Simulation summary

| crystal | symmetry | functional | ΔE_f [eV per atom] | measured |
|---|---|---|---|---|
| rhombohedral AgBiSe2 | - | r²SCAN | -0.3 | AgBiSe2 (P-3m1): formation enthalpy = -94.1 kJ/mol (298 K, EMF) |
| trigonal PtSeTe | #156 | optB86b-vdW | -0.4 | - |
| tetragonal AsBeSiZr | #129 | r²SCAN | -0.5 | - |
| Mg2Pd4GeSi | P4/mmm | r²SCAN | -0.6 | - |
| rhombohedral NbO6SbSr2 | #146 | r²SCAN | -2.7 | - |
| Co2NiBe3 | P-3m1 | r²SCAN | -0.3 | - |
| ZnGa2SnP4 | Pmm2 | HSE | -0.4 | - |
| monoclinic Cs2O7S2 | #8 | r²SCAN | -1.8 | - |
| VH2BO5 | P-1 | r²SCAN | -2.0 | - |
| monoclinic HfNb4Ta | #10 | r²SCAN | 0.0 | - |
| triclinic Mo2O7Pd | #1 | HSE | -1.6 | - |
| cubic ordered NaI0.75Br0.25 | #221 | r2SCAN+rVV10 | -1.5 | - |